Crystal & Case & Theory & Remark & Result \\
\hline
bare cubic TaN(100), distorted & surface Ta atom (bonded to 5 N, and to N of the adsorbate; 0.6 Å below the adsorbate-free surface's top heavy atom; one of 2 alike) beside intact adsorbed N2H4, coverage 0.65 per nm² & RPBE ΔSCF on r²SCAN+rVV10 geometries & its lab check passed, but had no case like this; the thin slab distorts; the surface is metastable, as it has a lower form; the slab is probably too thin, so it may be 0.4 eV off; its calibration, in a metal, may not carry over & BE(Ta 4f7/2) relative to the Fermi edge with single-line experimental calibration 23.66 eV \\
bare Ta(110) surface & surface Ta atom (bonded to H and 10 Ta; level with the adsorbate-free surface's top heavy atom; one of 4 alike) beside reacted PH3 (split into P (on Ta) and 3 × H (on Ta)), adsorbed at a surface density of 0.81 × 10¹⁴ per cm² & PBEsol ΔSCF on r²SCAN+rVV10 geometries & its lab check passed, but had no case like this; other products may be lower & BE(Ta 4f7/2) relative to the Fermi edge with single-line experimental calibration 21.86 eV; Ta 4f7/2 binding energy shift relative to the substrate peak 0.29 eV \\